First-principles data

## 4H-SiC, vanadium atom occupying a Si lattice site neighboring F at an interstitial site, global-minimum configuration found for each charge state
DD-r²SCAN results
remark: not checked against measurements
lowest diagonal component of the elastic dipole tensor in its principal axes, for charge state -2 and a Fermi level at the valence band edge (positive if it swells the crystal): 17.7 eV
elastic dipole P_mid (intermediate eigenvalue, positive for outward expansion of the crystal), charge -2, EF = VBM: 19.7 eV
highest elastic dipole principal value for the defect with charge -2, Fermi level at the top of the valence band (expansion positive): 27.6 eV